- disordered RuO2 layer on Ru(0001), with 3.8 OH per nm² (a model of ruthenium's native oxide), reaction RuCp2 → Ru(C5H5)* + C5H5* (RuCp2 = bis(cyclopentadienyl)ruthenium), 1.57 nm² cell: optB88-vdW//r2SCAN+rVV10 (remark: not checked against measurements; its electronic state is in doubt; one patch of a glass that a learned potential made) annealed-surface reaction energy, separated reactants to adsorbed products -0.70 eV
- W(110) (clean surface), Mo(C6H6)2 adsorbed on a full inhibitor layer of butanethiol (bound by BuSH → C4H9S* + ½ H2; 6.1 per nm²), 1.48 nm² slab cell, gas phase at 10 Pa: transition-state theory on rev-vdW-DF2//r2SCAN+rVV10 (remark: not checked against measurements; a structure isn't fully relaxed; with estimated vibrations) log10(equilibrium coverage) of the molecularly adsorbed species at 250 °C, as a fraction of sites and with reactions neglected -8.5